## litharge (lead(II) oxide)
r²SCAN+rVV10 results
mass per unit volume: 9.34 g cm⁻³
E_hull (compound itself excluded from the hull): -197 meV per atom
cohesive energy per atom: 4.25 eV/atom
measured: density = 9.35 g/cm³ (red, tetragonal (litharge), 303 K, X-ray), cohesive energy = 3.4214 eV per atom (red, 0 K)

## CaAu2Si2 [I4/mmm]
r²SCAN results
mass per unit volume: 8.63 g cm⁻³
E_hull (compound itself excluded from the hull): -3 meV per atom
cohesive energy per atom: 4.15 eV/atom
density of states at the Fermi level: 0.26 per eV per atom

## monoclinic VTcN4H4 [Pm, monoclinic]
r²SCAN+rVV10 results
mass per unit volume: 4.47 g cm⁻³
E_hull (compound itself excluded from the hull): 149 meV per atom
cohesive energy per atom: 4.41 eV/atom
density of states at the Fermi level: 0.09 per eV per atom

## tetragonal YOF (yttrium oxyfluoride) [P4/n, tetragonal]
r²SCAN results
mass per unit volume: 5.06 g cm⁻³
E_hull (compound itself excluded from the hull): 33 meV per atom
cohesive energy per atom: 6.77 eV/atom
measured: YOF (phase not stated): density = 5.18 g/cm³

## Ti3P2Se [P63/mmc]
r²SCAN results
mass per unit volume: 4.85 g cm⁻³
E_hull (compound itself excluded from the hull): 65 meV per atom
cohesive energy per atom: 5.15 eV/atom
density of states at the Fermi level: 0.66 per eV per atom

## monoclinic ordered RbInTe0.5S1.5 [C2/c, monoclinic]
r²SCAN+rVV10 results
mass per unit volume: 4.03 g cm⁻³
E_hull (compound itself excluded from the hull): 24 meV per atom
cohesive energy per atom: 3.42 eV/atom

## Li5MgZnAs3 [P3m1]
r²SCAN results
mass per unit volume: 3.47 g cm⁻³
E_hull (compound itself excluded from the hull): 18 meV per atom
cohesive energy per atom: 2.73 eV/atom

## trigonal Na3CaB6C6 [P312, trigonal]
r²SCAN results
mass per unit volume: 2.44 g cm⁻³
E_hull (compound itself excluded from the hull): 107 meV per atom
cohesive energy per atom: 5.66 eV/atom
density of states at the Fermi level: 0.15 per eV per atom

## TeO2 [Pa-3]
r²SCAN results
mass per unit volume: 6.76 g cm⁻³
cohesive energy per atom: 3.39 eV/atom
measured: TeO2 (P41212): cohesive energy = 3.57 eV per atom (heats of formation); TeO2 (paratellurite, P41212): density = 5.9 g/cm³ (single crystal, 293 K)

## monoclinic W6O15N [Cm, monoclinic]
r²SCAN results
mass per unit volume: 7.67 g cm⁻³
E_hull (compound itself excluded from the hull): 31 meV per atom
cohesive energy per atom: 6.48 eV/atom
density of states at the Fermi level: 0.25 per eV per atom

## hexagonal Zr2CN [P63/mmc, hexagonal]
r²SCAN results
mass per unit volume: 6.73 g cm⁻³
E_hull (compound itself excluded from the hull): 186 meV per atom
cohesive energy per atom: 7.29 eV/atom
density of states at the Fermi level: 0.29 per eV per atom

## monoclinic MgAl3SiP5 [P21, monoclinic]
r²SCAN results
mass per unit volume: 2.31 g cm⁻³
E_hull (compound itself excluded from the hull): 12 meV per atom
cohesive energy per atom: 4.05 eV/atom

## Li2YScC2 [R3m]
r²SCAN results
mass per unit volume: 3.42 g cm⁻³
cohesive energy per atom: 4.71 eV/atom

## orthorhombic In4Te2Se [Pnnm, orthorhombic]
r²SCAN+rVV10 results
mass per unit volume: 6.19 g cm⁻³
cohesive energy per atom: 3.04 eV/atom

## tetragonal Ti4Ag3 [I4/mmm, tetragonal]
r²SCAN results
mass per unit volume: 7.14 g cm⁻³
E_hull (compound itself excluded from the hull): 1 meV per atom
cohesive energy per atom: 3.96 eV/atom
density of states at the Fermi level: 0.52 per eV per atom

## cubic RbBaSb [F-43m, cubic]
r²SCAN results
mass per unit volume: 4.26 g cm⁻³
E_hull (compound itself excluded from the hull): 275 meV per atom
cohesive energy per atom: 2.50 eV/atom

## trigonal ScGeS3 [P-31m, trigonal]
r²SCAN+rVV10 results
mass per unit volume: 3.23 g cm⁻³
E_hull (compound itself excluded from the hull): 56 meV per atom
cohesive energy per atom: 4.73 eV/atom

## tetragonal Ag2ZnSnTe4 [I-4, tetragonal]
r²SCAN+rVV10 results
mass per unit volume: 5.98 g cm⁻³
E_hull (compound itself excluded from the hull): 18 meV per atom
cohesive energy per atom: 2.92 eV/atom

## orthorhombic ZnAl4ON4 [Cmc21, orthorhombic]
r²SCAN results
mass per unit volume: 3.83 g cm⁻³
E_hull (compound itself excluded from the hull): 6 meV per atom
cohesive energy per atom: 5.43 eV/atom

## Gd2CuTiO6 [P-1]
r²SCAN+U results
mass per unit volume: 7.45 g cm⁻³

## Hg3O2 [Cc]
r²SCAN+D4 results
mass per unit volume: 11.43 g cm⁻³
E_hull (compound itself excluded from the hull): 22 meV per atom

## triclinic (B4P5H20)(BF4) [P1, triclinic]
r²SCAN results
mass per unit volume: 1.29 g cm⁻³
E_hull (compound itself excluded from the hull): -23 meV per atom
cohesive energy per atom: 3.49 eV/atom

## W3SbO12(NO2) [R-3m]
r²SCAN+U results
mass per unit volume: 5.56 g cm⁻³
E_hull (compound itself excluded from the hull): 54 meV per atom

## hexagonal V2CTe [P63/mmc, hexagonal]
GGA-PBEsol results
mass per unit volume: 7.49 g cm⁻³
density of states at the Fermi level: 0.93 per eV per atom

## Sc2TcRu [Fm-3m]
r²SCAN results
mass per unit volume: 7.23 g cm⁻³
E_hull (compound itself excluded from the hull): 210 meV per atom
cohesive energy per atom: 5.42 eV/atom
density of states at the Fermi level: 1.16 per eV per atom

## Sc3O2S2 [R-3m]
r²SCAN+rVV10 results
mass per unit volume: 3.73 g cm⁻³
E_hull (compound itself excluded from the hull): 27 meV per atom
cohesive energy per atom: 6.50 eV/atom
density of states at the Fermi level: 0.42 per eV per atom

## Sc2BeAl3 [P63/mmc]
r²SCAN results
mass per unit volume: 2.97 g cm⁻³
E_hull (compound itself excluded from the hull): 47 meV per atom
cohesive energy per atom: 4.18 eV/atom
density of states at the Fermi level: 0.62 per eV per atom

## monoclinic NbMoO5 [Cm, monoclinic]
r²SCAN+U results
mass per unit volume: 4.59 g cm⁻³
E_hull (compound itself excluded from the hull): 27 meV per atom

## monoclinic NaYTiNbO6 [P21, monoclinic]
r²SCAN+rVV10 results
mass per unit volume: 5.04 g cm⁻³
E_hull (compound itself excluded from the hull): 44 meV per atom
cohesive energy per atom: 6.64 eV/atom
density of states at the Fermi level: 0.26 per eV per atom

## trigonal WO3 (tungsten trioxide) [P31m, trigonal]
r²SCAN results
mass per unit volume: 6.36 g cm⁻³
E_hull (compound itself excluded from the hull): 13 meV per atom
cohesive energy per atom: 6.42 eV/atom
measured: WO3 (P21/c): density = 7.16 g/cm³, cohesive energy = 2439.8 kJ/mol (enthalpy of atomisation at 298.15 K)

## orthorhombic ZrSn2O6 [Cmmm, orthorhombic]
r²SCAN results
mass per unit volume: 6.33 g cm⁻³
E_hull (compound itself excluded from the hull): 27 meV per atom
cohesive energy per atom: 5.72 eV/atom

## orthorhombic MoO2F2 (molybdenum difluoride dioxide) [Fmm2, orthorhombic]
r²SCAN+rVV10 results
mass per unit volume: 4.37 g cm⁻³
E_hull (compound itself excluded from the hull): -32 meV per atom
cohesive energy per atom: 5.15 eV/atom
measured: MoO2F2 (phase not stated): density = 3.5 g/cm³